First-principles data

SevenNet-0 (machine-learned potential) run on Cd3SSe2 (Imm2, no. 44) finished: atomic volume = 28.7 Å3/atom
DFT (LDA) run on Al3Ga2InN6 (Cm, no. 8), at 16 GPa finished: atomic volume = 10.5 Å3/atom
DFT-PBEsol run on FeMnTa (Amm2, no. 38), -3% uniaxial strain along [100] finished: atomic volume = 12.3 Å3/atom
MACE-MPA-0 (machine-learned potential) run on Ba2Au3Sb3O8 (R32), at 7.5 GPa finished: atomic volume = 15.8 Å3/atom
DFT (LDA) run on BaTl2 (P63/mmc), +1.5% biaxial strain in the (0001) plane finished: atomic volume = 32.6 Å3/atom
DFT (LDA) run on CIn2PW2 (Amm2, no. 38) finished: atomic volume = 16.3 Å3/atom
DFT-PBE run on MgMnTe2 (P-4m2, no. 115) finished: atomic volume = 32.6 Å3/atom
MACE-MPA-0 (machine-learned potential) run on AsClCu2 (P3m1, no. 156), +2% biaxial strain in the (0001) plane finished: atomic volume = 18.1 Å3/atom
DFT-PBEsol run on As2Ga4PSb (Cm, no. 8) finished: atomic volume = 23.4 Å3/atom
DFT-PBEsol run on wurtzite-derived zinc silicon nitride, at 10 GPa finished: atomic volume = 9.8 Å3/atom
DFT-PBE run on Al5P4Sb (Imm2) finished: atomic volume = 22.5 Å3/atom
PET-OMat-S (machine-learned potential) run on CoRh (P-6m2, no. 187), +2% biaxial strain in the (0001) plane finished: atomic volume = 13.1 Å3/atom